Calculated properties

With optPBE-vdW, we obtain for Rh_Mo (q = 0) (site 1 of 2) in RhIrMo2 (No. 25) (calculated in a cell of 32 atoms) a density of states within about 0.4 eV of the Fermi energy of 0.736 states/eV per atom. With AM05, we obtain for Sb_Te (site 4 of 6) in HgCd6SeTe6 (No. 160) (substitution level 1/18) (remark: doubtful: the moment doesn't fit the electron count, so bands are partly filled on this k-mesh) a total magnetic moment per cell of 0.530 μB and a maximum atom-resolved spin moment of 0.058 μB. With HSE06 hybrid DFT, we obtain for the (100) surface of CaNi2O5 (Pmmn) (7.2 Å film) an E_vac − E_CBM of 4.26 eV. With PET-OMAD-S (machine-learned potential), we obtain for the MoTi4C4(001) surface (No. 87) (6.5 Å thick film) an E_surf of 1.95 J m⁻². Calculations on v_Ga (q = 0) (site 2 of 2) in SnGa2MgN4 (No. 6) (32 atoms per supercell, pure elements as reference) with MS-PBEl (remark: doubtful: it includes the strain energy of another functional's geometry) yield an E_form of 6.24 eV. With r²SCAN+SOC, we obtain for Pd_i (q = 0) in ZnPdMgBa (No. 160) (32 atoms per supercell, pure elements as reference) (remark: doubtful: it includes the strain energy of another functional's geometry) an E_form of -0.12 eV. With TM, we obtain for Bi_Pd (q = 0) (site 1 of 4) in BiPd9Hf2 (No. 123) (calculated in a cell of 24 atoms) a density of states within about 0.4 eV of the Fermi energy of 0.326 states/eV per atom. Calculations on v_In (q = 0) in InTi4SbN2 (No. 187) (32 atoms per supercell, pure elements as reference) with HSE06 hybrid DFT (remark: doubtful: it includes the strain energy of another functional's geometry) yield an E_form of 2.21 eV.